Simulation summary

Formula; Symmetry; Case; Functional; Remark; Result
HgInAsS; R3m; -; DFT (r2SCAN); -; lowest optical phonon at the zone centre (negative if imaginary) 27.55 cm⁻¹
AlCuMgTe3; No. 8; -; PET-OMat-S+D3(BJ) (machine-learned potential); -; lowest optical phonon at the zone centre (negative if imaginary) 39.77 cm⁻¹
Ru2La3Si3; No. 12; -; PET-OMat-S (machine-learned potential); -; lowest optical phonon at the zone centre (negative if imaginary) -78.25 cm⁻¹
C48H20I4; No. 2; -; PET-MAD-S 1.6+D3(BJ) (machine-learned potential); -; lowest optical phonon at the zone centre (negative if imaginary) 18.99 cm⁻¹
In4CuNi2; No. 166; -; DFT-PBEsol; -; lowest optical phonon at the zone centre (negative if imaginary) 74.04 cm⁻¹
CuCo9WTa; No. 160; -; DFT-PBEsol; -; lowest optical phonon at the zone centre (negative if imaginary) 103.2 cm⁻¹
Pb2ZnBeAs4; No. 121; -; MACE-MPA-0 (machine-learned potential); -; lowest optical phonon at the zone centre (negative if imaginary) 43.59 cm⁻¹
MnCrCaP2; No. 119; -; PET-OMat-S (machine-learned potential); -; lowest optical phonon at the zone centre (negative if imaginary) 173.4 cm⁻¹
SnPb3Se3Te; No. 38; -; GFN1-xTB (tight binding); -; lowest optical phonon at the zone centre (negative if imaginary) 21.72 cm⁻¹
Au3GaTe4; I-42m; -; PET-OMat-S (machine-learned potential); -; lowest optical phonon at the zone centre (negative if imaginary) 36.14 cm⁻¹
BiTi2As; No. 166; -; PET-MAD-S 1.6 (machine-learned potential); -; lowest optical phonon at the zone centre (negative if imaginary) 102.3 cm⁻¹
B1 InN; -; (001)-plane biaxial strain: -0.8%; WC; -; lowest optical phonon at the zone centre (negative if imaginary) 253.3 cm⁻¹
AuCr3; No. 65; -; SevenNet-0 (machine-learned potential); not the ground state; lowest optical phonon at the zone centre (negative if imaginary) 60.17 cm⁻¹
MnNaRb2H6; No. 164; -; AM05; -; lowest optical phonon at the zone centre (negative if imaginary) 62.15 cm⁻¹
C10H6N2O4; P-1; at 3 GPa; rVV10; -; lowest optical phonon at the zone centre (negative if imaginary) 64.56 cm⁻¹
Bi4LiSb3O14; No. 15; -; DFT (r2SCAN); -; "lowest optical phonon at the zone centre (negative if imaginary) 47.43 cm⁻¹; mean electronic relative permittivity 5.005; long-wavelength refractive index (mean over directions) 2.237"
C4H5N3O5; No. 2; -; rVV10; -; lowest optical phonon at the zone centre (negative if imaginary) 68.12 cm⁻¹
Cu5Ni2; No. 166; -; EAM (force field); -; lowest optical phonon at the zone centre (negative if imaginary) 50.92 cm⁻¹
Ir12PtNi; No. 2; -; PET-OMat-S (machine-learned potential); -; lowest optical phonon at the zone centre (negative if imaginary) 87.94 cm⁻¹
Co3WSi4; No. 146; -; PET-OMat-S (machine-learned potential); -; lowest optical phonon at the zone centre (negative if imaginary) 122.5 cm⁻¹
Zr3MgN4; No. 221; -; hybrid DFT (HSE06); -; lowest optical phonon at the zone centre (negative if imaginary) 194.6 cm⁻¹
MnSO4; Cmcm; -2.4% biaxial strain in the (001) plane; PET-OMat-S (machine-learned potential); -; lowest optical phonon at the zone centre (negative if imaginary) 48.95 cm⁻¹
MgAg2SiSeTe3; No. 8; -; DFT-PBEsol; -; lowest optical phonon at the zone centre (negative if imaginary) 31.03 cm⁻¹
V2GaAlO8; No. 2; -; PET-OMAD-S (machine-learned potential); -; lowest optical phonon at the zone centre (negative if imaginary) 122.0 cm⁻¹
MgBa5; No. 189; -; PET-OMat-S (machine-learned potential); -; lowest optical phonon at the zone centre (negative if imaginary) 29.28 cm⁻¹
Co4Ta3Ge2Si2; No. 71; -; DFT-PBEsol; -; lowest optical phonon at the zone centre (negative if imaginary) 83.45 cm⁻¹
MnVCaP2; No. 119; -; DFT (r2SCAN); doubtful; lowest optical phonon at the zone centre (negative if imaginary) 118.4 cm⁻¹
Mn2Zr2CSn2; No. 139; -; DFT (r2SCAN); doubtful; lowest optical phonon at the zone centre (negative if imaginary) 84.35 cm⁻¹
ErZrCo2; Fm-3m; -; DFT-PBEsol; -; lowest optical phonon at the zone centre (negative if imaginary) 141.9 cm⁻¹
Al3InN3Sb; No. 8; -; PET-OMat-S (machine-learned potential); -; lowest optical phonon at the zone centre (negative if imaginary) 53.15 cm⁻¹
WAs; No. 109; -; PET-OMat-S (machine-learned potential); -; lowest optical phonon at the zone centre (negative if imaginary) 98.14 cm⁻¹
Cu2STe; No. 122; -; MACE-MPA-0 (machine-learned potential); -; lowest optical phonon at the zone centre (negative if imaginary) 61.21 cm⁻¹